Simulation summary

c-CCCH2CH2CHCCH2CH/Ir(211)
functional: rev-vdW-DF2
nearest surface Ir distance from adsorbate C: 2.00 Å
d_max(C-C) within the adsorbate: 1.54 Å